Simulation summary

TiNb2TaCo4Si4 (Pmm2) by PET-OMat-S (machine-learned potential) => formation energy -0.35 eV/atom